DFT results

Calculations on oxygen interstitial (O_i) in a-InGaZnO₄ quenched at a rate of 270 K/ps (at a site where it rests at charge 0 as a peroxide ion, with O bonded to Ga at 1.98 Å, Ga at 2.12 Å, and O bonded to In at 2.09 Å, In at 2.22 Å, Fermi level at the conduction band minimum, against ½O2) with HSE06 (relaxed in HSE06) (remark: a learned potential made the glass; not checked against measurements, and a related check on crystals missed; one site in one model) yield an energy required to form the defect in charge state 0 of 0.86 eV and an energy required to form the defect in charge state -2 of -1.71 eV.
With scalar-relativistic ωB97M-V, we obtain for the isolated neutral H–Cl diatomic system (ΔE = E_pair − ΣE_atom, lowest electronic state identified) (remark: not checked against measurements) an energy relative to the separated atoms at R = 0.6 Å of 31.08 eV, an energy relative to the separated atoms at R = 0.7 Å of 14.84 eV, an energy relative to the separated atoms at R = 0.8 Å of 5.568 eV, an energy relative to the separated atoms at R = 0.9 Å of 0.345 eV, an energy relative to the separated atoms at R = 1 Å of -2.500 eV and an energy relative to the separated atoms at R = 1.1 Å of -3.937 eV.
With LAK on r2SCAN geometries, we obtain for a Zn atom (bonded to 4 O; 2.27 Å from the defect) at an O vacancy (charge +2; the missing O was bonded to 2 Ga and 2 Zn; nearest metals Ga at 1.8 Å, Zn at 2.3 Å, Zn at 2.6 Å, Ga at 2.6 Å and Zn at 3.0 Å) in amorphous Ga-Zn oxide (Ga:Zn = 2:1) (remark: such values missed their lab check; a learned potential made the glass; includes a lasting rearrangement of the glass) a ⁶⁷Zn quadrupolar coupling constant C_Q of 35.8 MHz.
With transition-state theory on r2SCAN+rVV10 (no better than guessing on published processes), we obtain for the initial uptake of tetrakis(dimethylamido)hafnium after the inhibitor aniline (100 Pa; a full layer wherever it stays) on bare W(110) against ZrO₂(1̄11) (monoclinic, hydroxylated, 4.5 bridging OH per nm²) (at 10 Pa precursor) (remark: this method missed its lab check on sticking probabilities; first steps on ideal surfaces, not a film's selectivity; this approach missed its lab check on selectivity; uptake on W(110) is rough) a base-10 logarithm of the uptake rate on W(110) relative to ZrO₂ at 150 °C of -2.4.
Calculations on a free-standing (001) film of 6 cation layers cut from β (C2/m) Ga2O3 (indexed on a 12.2 × 3.0 × 5.8 Å cell, 2×1 cell, with 1 H2O taken up on each face per 37 Å² cell) with one-shot HSE06 on r2SCAN+rVV10 orbitals and geometries (remark: not checked against measurements; sensitive to the arrangement of H; the k-mesh can miss a band edge) yield an electron affinity from the bulk CBM, averaged over both surfaces of 3.85 eV.
Calculations on gaseous RhMe (name: methylrhodium) with PBE0-D3(BJ)//ωB97X-D3(BJ) (remark: not checked against measurements) yield a first VDE of the corresponding monoanion of 0.77 eV.
Calculations on RuAl (Pm-3m) (in shear on (123) along [-1-11], other stresses relaxed) with DFT-r2SCAN (remark: past the first instability in r2SCAN) yield a strain along the plane normal under 21% shear of 3.0 %, a strain along the plane normal under 24.5% shear of 3.6 %, a strain along the plane normal under 26.2% shear of 4.0 % and a strain along the plane normal under 28% shear of 4.4 %.
With HSE06 at r2SCAN's lattice, we obtain for a defect pair of Hf-site Si and Hf-site Sc in baddeleyite-type HfO₂ (charge -1, C1 symmetry, local vibrational mode: the highest of 2, mainly a stretch of O-Si) (remark: its lab check passed, but had no case like this) a ν_harm of 966 cm-1.
Calculations on the reaction N-AlMeCl* + NH2 → N-AlCl(CH2)* + NH3 (hydrogen abstraction by a radical; following N-H* + AlMe2Cl → N-AlMeCl* + CH4; the grafted Al is bonded to one N and one NH2 of the surface) on AlN(101̄0) terminated by Al–NH₂ and N–H groups (one per surface Al and N, respectively) (0.93 nm² surface cell) with RPBE//r2SCAN+rVV10 (remark: not checked against measurements; no other adsorption site was searched) yield an adsorption energy E_ads of the reactant (negative = exothermic) of -0.01 eV.
With r2SCAN on r2SCAN+rVV10 geometries, we obtain for the reaction Si-H + H2O → Si-OH + H2 of one molecule with one Si-H bond in hydrogenated amorphous silicon carbonitride (SiCN:H) with 21% H (modelled as Si46N32C26H28) (at one 1.46 Å bond picked as typical, with the attacked Si bonded to 1 H and 3 N, and the leaving H to 1 Si) (remark: barely checked against measurements; the glass is a bond-switching model; this glass's gap and easiest reactions may be those of defects; probably about 0.2 eV too low, to judge by coupled cluster on molecules) a saddle-point energy (isolated molecule + pristine glass taken as zero) of 1.88 eV.
Calculations on the O interstitial in 3C-SiC (neutral defects at 1e20 cm⁻³) with HSE06 (partly with r2SCAN force constants) + T-matrix and Boltzmann transport (remark: the same calculation in r2SCAN missed its lab check; from a small supercell, whose images affect the defect strongly; rough, as an atom is too loosely held to be harmonic) yield a mean inverse phonon lifetime at 2 THz from defect-induced force-constant changes alone of 8.5 ns⁻¹, a mean inverse phonon lifetime at 3 THz from defect-induced force-constant changes alone of 120 ns⁻¹, a mean inverse phonon lifetime at 4 THz from defect-induced force-constant changes alone of 20 ns⁻¹, a mean inverse phonon lifetime at 6 THz from defect-induced force-constant changes alone of 42 ns⁻¹, a mean inverse phonon lifetime at 8 THz from defect-induced force-constant changes alone of 84 ns⁻¹ and a mean inverse phonon lifetime at 12 THz from defect-induced force-constant changes alone of 53 ns⁻¹.
With PBEsol on r2SCAN+rVV10 geometries, we obtain for the 7-cation-layer α-Al₂O₃(0001) slab (corundum, R3̄c) in vacuum (indexed on a 4.8 × 4.8 × 13.0 Å cell, 2×2 cell, bare, doped with 1 Y for Al per 78 Å² cell, dopants in the outermost cation layer) (remark: not checked against measurements) a solution energy (taking up bixbyite Y2O3 and giving off corundum) of 0.482 eV per Y and a ΔE_vac(doped) − ΔE_vac(undoped) with ΔE_vac taken as dopant-side face minus far face of -1.28 eV.
With transition-state theory with Eckart tunneling on ωB97M-V//ωB97X-D3(BJ), we obtain for the reaction ZrCl₄(g) + SiH₂Cl₂(g) → Zr(SiHCl₂)Cl₃(g) + HCl(g) (remark: not checked against measurements) a log10 k at 100 °C (high-pressure limit, k in cm³ molecule⁻¹ s⁻¹) of -41.3, a log10 k at 200 °C (high-pressure limit, k in cm³ molecule⁻¹ s⁻¹) of -35.6, a log10 k at 300 °C (high-pressure limit, k in cm³ molecule⁻¹ s⁻¹) of -31.8 and a log10 k at 400 °C (high-pressure limit, k in cm³ molecule⁻¹ s⁻¹) of -29.1.
Calculations on Sb on Si's site next to a vacancy of Si in diamond cubic Si (Fd-3m) (in the lowest form on its migration path) with DFT-PBEsol (remark: a rival form or path lies close; the same calculation in r2SCAN missed its lab check) yield a lowest principal value of the force dipole tensor at defect charge q = +1, Fermi level at the top of the valence band (positive when it dilates the crystal) of -10.1 eV, a median eigenvalue of P_ij for q = +1 and E_F = E_v (positive = lattice expansion) of -10.1 eV and a largest elastic dipole eigenvalue at charge +1, Fermi energy at the valence-band maximum (positive if the lattice expands) of 4.3 eV.
With PBE0-D3(BJ)//ωB97X-D3(BJ), we obtain for neutral loss of OH on electron ionization of gaseous La(OH)₂ (products: La(OH)⁺ + OH + 2 e⁻) (remark: not checked against measurements) a thermochemical threshold at 0 K of 10.44 eV.
With RPBE//rev-vdW-DF2, we obtain for surface decomposition of Al(CH₃)* to Al* + CH₃* on the mixed Al/Rh termination of RhAl(110) (remark: this method puts whole depositions too far uphill) a reaction energy at infinite separation of the adsorbed species of 1.29 eV.